Calculated properties

- Cd₄Zn₃S₆Se in R3m, #160, +1% equibiaxial strain in (0001), other strain components zero: Stillinger-Weber (force field) E_strained − E_unstrained 2.506 meV per atom, average in-plane normal stress (+ tensile, − compressive) 1.726 GPa
- BaCO₃ in R3m, #160, +1% equibiaxial strain in (0001), other strain components zero: DFT-PBEsol E_strained − E_unstrained 1.237 meV per atom, average in-plane normal stress (+ tensile, − compressive) 1.556 GPa
- rhombohedral Ca₃SiO₅ in R3m, #160, -1.2% (10-10) biaxial strain: PET-OMAD-S+D3(BJ) (machine-learned potential) E_strained − E_unstrained 2.211 meV per atom, average in-plane normal stress (+ tensile, − compressive) -2.316 GPa
- Sr₂AsBr in R-3m, #166, +3.6% (0001) biaxial strain: PET-OMAD-S (machine-learned potential) E_strained − E_unstrained 15.16 meV per atom, average in-plane normal stress (+ tensile, − compressive) 2.095 GPa
- HfTi₂Te₆ in P-31m, #162, -3% (0001) biaxial strain: HSE06+D3(BJ) (remark: doubtful) E_strained − E_unstrained 16.02 meV per atom
- Ag₂HgGeS₃Te in Cm, #8, +3% equibiaxial strain in (001), other strain components zero: DFT-PBEsol E_strained − E_unstrained 13.51 meV per atom, average in-plane normal stress (+ tensile, − compressive) 2.848 GPa
- Ga₃P₂Sb in I-4m2, #119, +2.4% equibiaxial strain in (001), other strain components zero: PET-OMat-S (machine-learned potential) E_strained − E_unstrained 11.31 meV per atom, average in-plane normal stress (+ tensile, − compressive) 3.011 GPa
- ordered Hf₀.₅Ti₀.₅SiS₄ in I-4m2, #119, [100] axis strained uniaxially by -0.75%: rev-vdW-DF2 E_strained − E_unstrained 0.536 meV per atom, uniaxial stress σ (positive in tension) -1.053 GPa
- Hf2GaBi3 in P-4m2, -3% biaxial strain in the (001) plane: PET-MAD-S 1.6 (machine-learned potential) E_strained − E_unstrained 21.46 meV per atom, average in-plane normal stress (+ tensile, − compressive) -5.183 GPa
- CdAs₂ in I4₁22, #98, -4.5% equibiaxial strain in (110), other strain components zero: optPBE-vdW E_strained − E_unstrained 39.50 meV per atom, average in-plane normal stress (+ tensile, − compressive) -5.756 GPa
- Sn₃As₂SeS₅ in P1, #1, +1% equibiaxial strain in (010), other strain components zero: DFT-PBEsol E_strained − E_unstrained 1.283 meV per atom, average in-plane normal stress (+ tensile, − compressive) 0.805 GPa
- Pt2B in P63/mmc, +2.25% biaxial strain in the (0001) plane: r2SCAN+SOC (remark: doubtful) E_strained − E_unstrained 12.54 meV per atom
- K₂Na₂OSe in P4mm, #99, -1.6% (100) biaxial strain: vdW-DF-cx E_strained − E_unstrained 2.441 meV per atom, average in-plane normal stress (+ tensile, − compressive) -1.048 GPa
- LiNbO₂ in P6₃/mmc, #194, uniaxial strain ∥ [11-20]: -3%, transverse dimensions constant: MS0 E_strained − E_unstrained 13.63 meV per atom, uniaxial stress σ (positive in tension) -14.97 GPa
- SnPbGe2 in Pmc21, +0.8% biaxial strain in the (001) plane: PET-OMAD-S (machine-learned potential) E_strained − E_unstrained 1.065 meV per atom, average in-plane normal stress (+ tensile, − compressive) 0.712 GPa
- ZrS₂ in P6₃mc, #186, [0001] axis strained uniaxially by +3.6%: rev-vdW-DF2 E_strained − E_unstrained 2.537 meV per atom, uniaxial stress σ (positive in tension) 0.916 GPa